crystal; symmetry; system; functional; remark; result
BiAlS₃; P2₁/c; calculated at 600 K; r²SCAN+rVV10; -; "phonon frequency below which 50% of the heat is carried for a grain size of 100 nm 32 cm⁻¹; phonon frequency below which 90% of the heat is carried for a grain size of 100 nm 175 cm⁻¹"
Na2MnGeO4; Pc; -; hybrid DFT (HSE06); -; "ε_∞ 2.75; refractive index (RI) 1.66; double refraction 0.025; sub-bandgap reflectance 0.061; electronic part of the polarisability (α_el) 9.74 Å³ per formula unit"
Ba₃In₂P₄; C2/c; -; HSE06 with spin–orbit coupling; -; S_undoped(900 K) with DOS scattering 647 μV/K
Ba5Re3O15Br; P63cm; -; DFT (r2SCAN); -; "wavenumber ν̃ of the most intense IR line 698 cm⁻¹; intensity of the strongest IR band 5236 km/mol; IR intensity summed over all modes 14416 km/mol; highest polar LO phonon frequency 945 cm⁻¹"
NaSr3TaO6; R-3c; -; hybrid DFT (HSE06); -; "ε_∞ 3.46; refractive index (RI) 1.86; double refraction 0.039; sub-bandgap reflectance 0.090; electronic part of the polarisability (α_el) 17.2 Å³ per formula unit"
Sr₂Cu(PO₄)₂; C2/m; -; DFT (r2SCAN); -; "rms vibrational amplitude of strontium along a single axis at T = 298 K 0.090 angstrom; rms vibrational amplitude of copper along a single axis at T = 298 K 0.082 angstrom; rms vibrational amplitude of phosphorus along a single axis at T = 298 K 0.079 angstrom; rms vibrational amplitude of oxygen along a single axis at T = 298 K 0.103 angstrom"
AgCrHfS₄; Cm; -; DFT (r2SCAN); -; "maximum phonon frequency 360 cm⁻¹; highest long-wavelength LO phonon frequency ω_LO 359 cm⁻¹; centroid of the phonon DOS 201 cm⁻¹; Debye temperature from the first moment of the phonon density of states 385 K; largest frequency gap in the phonon band structure 0 cm⁻¹; vibrational energy at 0 K 37.4 meV per atom"
cubic double perovskite Sr₂AlSbO₆; -; hole transport; HSE06 with spin–orbit coupling; -; "Seebeck coefficient at 300 K and a carrier concentration of 1e+18 cm⁻³ 699 μV/K; Seebeck coefficient at 300 K and a carrier concentration of 1e+19 cm⁻³ 501 μV/K; Seebeck coefficient at 300 K and a carrier concentration of 1e+20 cm⁻³ 306 μV/K; Seebeck coefficient at 300 K and a carrier concentration of 1e+21 cm⁻³ 134 μV/K"
AgHgSI; Pmma; -; r²SCAN+rVV10; -; "phonon free energy F_ph(50 K) 18 meV per atom; phonon free energy F_ph(100 K) 8 meV per atom; phonon free energy F_ph(200 K) -27 meV per atom; phonon free energy F_ph(298 K) -73 meV per atom; phonon free energy F_ph(600 K) -259 meV per atom; phonon free energy F_ph(1000 K) -564 meV per atom"
CdSiAsP; I212121; -; DFT (r2SCAN); -; "wavenumber ν̃ of the most intense IR line 461 cm⁻¹; intensity of the strongest IR band 297 km/mol; IR intensity summed over all modes 1286 km/mol; highest polar LO phonon frequency 479 cm⁻¹"
Ba₂Ti₁₁O₂₄; P1; -; DFT (r2SCAN); signs depend on the cell's orientation; "e11 component of the piezoelectric stress tensor 0.18 C/m2; e12 component of the piezoelectric stress tensor 0.05 C/m2; e13 component of the piezoelectric stress tensor -0.35 C/m2; e14 component of the piezoelectric stress tensor -0.38 C/m2; e15 component of the piezoelectric stress tensor -0.35 C/m2; e16 component of the piezoelectric stress tensor 0.10 C/m2"
MgCd2Se2S; Cmc21; -; r²SCAN+rVV10 and r²SCAN; -; "peak electromechanical coupling k² of the shear thickness mode 4.7 %; largest effective transverse piezoelectric coefficient of a clamped film 0.39 C/m2; maximum thin-film energy harvesting figure of merit 1.9 GPa"